| Compound | Symmetry | Case | Theory | Remark | Result |
|---|---|---|---|---|---|
| La(CN₂)F | Cmcm, no. 63 | - | evGW0 from r2SCAN | - | evGW0 direct band gap 5.87 eV |
| magnesium boride (MgB₇) | Imma, no. 74 | lithium interstitial | a hydrogen-like model (on r2SCAN's band mass) | a hydrogen-like estimate | donor energy level below the bottom of the conduction band 0.01 eV; trap depth of the deepest defect level, relative to the nearest band edge 0.01 eV |